DFT results

a 2-atom W cluster on hydroxylated α-Al2O3(0001), with 15.3 bridging OH per nm², lowest form found, unreacted with the surface / r2SCAN+rVV10 (remark: this method missed its lab check; may include a change of the surface itself; the intact adatom is only metastable; rests on an intact structure that is metastable against reacting with the surface) / binding energy per atom against isolated adatoms (positive if bound) 1.85 eV / energy to detach one atom as an isolated adatom 3.70 eV